DFT results

amorphous In-Zn mixed oxide with a molar In-to-Zn ratio of 1:3, Zn atom (bonded to 4 O at 2.00 to 2.06 Å), quenched sample no. 7, free of defects; HSE06 on r²SCAN geometries (remark: such values missed their lab check; a learned potential made the glass); ⁶⁷Zn quadrupole coupling C_Q (eQV_zz/h): 33.1 MHz
amorphous Ga-Zn mixed oxide with a molar Ga-to-Zn ratio of 1:2, Zn atom (bonded to 4 O; 3.10 Å from the defect) at an O vacancy holding two H (charge 0; as two H on metals; the missing O was bonded to 1 Ga and 3 Zn; nearest metals Ga at 1.8 Å, Zn at 2.1 Å, Zn at 2.2 Å, Zn at 3.1 Å and Zn at 3.2 Å); r²SCAN (remark: such values missed their lab check; a learned potential made the glass; includes a lasting rearrangement of the glass); ⁶⁷Zn quadrupole coupling C_Q (eQV_zz/h): -32.9 MHz; EFG tensor asymmetry: 0.59
amorphous Ga-Zn oxide (Ga:Zn = 1:5), Zn atom (bonded to 4 O; 3.96 Å from the defect) at an O vacancy (charge 0; the missing O was bonded to 1 Ga and 3 Zn; nearest metals Zn at 1.6 Å, Ga at 1.6 Å, Zn at 2.4 Å, Zn at 2.4 Å and Ga at 3.2 Å); HSE06 on r²SCAN geometries (remark: such values missed their lab check; a learned potential made the glass); ⁶⁷Zn quadrupole coupling C_Q (eQV_zz/h): -14.0 MHz
amorphous In-Zn mixed oxide with a molar In-to-Zn ratio of 1:5, Zn atom (bonded to 4 O at 1.93 to 2.03 Å), quenched sample no. 3, free of defects; r²SCAN (remark: such values missed their lab check; a learned potential made the glass); ⁶⁷Zn quadrupole coupling C_Q (eQV_zz/h): 14.7 MHz; EFG tensor asymmetry: 0.51